Computed values

Crystal & Space group & Case & Theory & Remark & Result \\
\hline
CuAu-ordered copper indium ditelluride & - & - & HSE06 + spin-orbit coupling & - & intrinsic electrical conductivity divided by the relaxation time at 300 K 4.4e-06 ×10¹⁸ per Ω m s; intrinsic electrical conductivity divided by the relaxation time at 600 K 0.0075 ×10¹⁸ per Ω m s; intrinsic electrical conductivity divided by the relaxation time at 900 K 0.12 ×10¹⁸ per Ω m s \\
Bi$_2$MgCrO$_6$ & P-1 & - & r2SCAN+U & has imaginary modes; without LO-TO splitting & maximum zone-center phonon frequency (no LO-TO splitting) 662 cm-1 \\
Cu$_2$ZrSe$_3$ & C2/m & electrons as charge carriers & r2SCAN + spin-orbit coupling & The undoped crystal's own electrons and holes change the coefficient by 10 μV/K or more up to 10¹⁸ per cm³ at 600 K and up to 10¹⁹ at 900 K, and the second set's often at heavier doping and lower temperature too. Those values hang on the gap, and on giving electrons and holes the same relaxation time. r2SCAN usually makes a gap too narrow. HSE06 gives these bands a gap of 1.01 eV & 900 K Seebeck coefficient when doped to 1e+18 carriers per cubic centimeter -135 μV/K; 900 K Seebeck coefficient when doped to 1e+19 carriers per cubic centimeter -289 μV/K; 900 K Seebeck coefficient when doped to 1e+20 carriers per cubic centimeter -247 μV/K; 900 K Seebeck coefficient when doped to 1e+21 carriers per cubic centimeter -68 μV/K \\
Sc$_2$Ti$_2$O$_5$Se$_2$ & I4/mmm & - & r2SCAN & without LO-TO splitting & maximum zone-center phonon frequency (no LO-TO splitting) 886 cm-1 \\